DFT results

Calculations on MgCdSn2O6 (space group R3) with r2SCAN yield a calculated minimum direct energy gap of 2.492 eV. Calculations on AuBi8Sb (space group C222) with PBEsol yield a mean atomic volume of 31.2 Å^3/atom. Calculations on Sr3Zr2O7 (space group I4/mmm) with PBEsol yield a mean atomic volume of 14.8 Å^3/atom. Calculations on TiVO4 (space group Cmmm) (-2.4% biaxial strain in the (100) plane) with PBEsol yield a mean atomic volume of 9.6 Å^3/atom. With rev-vdW-DF2, we obtain for Ge2InGaTe5 (space group P3m1) (+1% equibiaxial strain in (0001)) a lattice parameter a of 4.243 Å, a unit-cell edge length c of 16.43 Å, a D_calc of 6.274 g cm⁻³, an average nearest-neighbor distance of 2.900 Å, a shortest Ge–neighbor distance in the first coordination shell of 2.919 Å and a maximum first-shell Ge–neighbour separation r_max of 3.034 Å. Calculations on Ca3P2 (space group P-3m1) (-2% uniaxial strain along [11-20]) with LDA yield a me* of 0.71 m₀. Calculations on a sheet of MoSeTe with PBE yield an average two-dimensional elastic modulus E2D of 90.52 N/m. Calculations on Mn2Fe2N (space group Cmmm) with PBE yield a mean atomic volume of 10.7 Å^3/atom. With r2SCAN+D3(BJ), we obtain for ordered Zn0.5Cd0.5Te (space group P-4m2) a mean atomic volume of 30.9 Å^3/atom. Calculations on ordered Ge0.5Sn0.5O2 (space group Cmmm) with HSE06 yield a calculated energy band gap of 2.42 eV. With optB88-vdW, we obtain for Co2NiSi6 (space group P-3m1) a mean atomic volume of 13.0 Å^3/atom. Calculations on β-brass (CuZn) (space group Pm-3m) (-3.6% equibiaxial strain in (110)) with revTPSS yield a DOS within ~0.2 eV of EF of 0.238 states/eV per atom and an average vF of 13.21 10⁵ m/s.